DFT results

| Compound | Symmetry | Method | Modulus of rigidity (Hill average) [GPa] | VRH Young's modulus [GPa] | C11 [GPa] | C12 [GPa] |
|---|---|---|---|---|---|---|
| RuAgF6 | P-31c | PBEsol | 6.96 | 17.47 | 17.59 | 5.58 |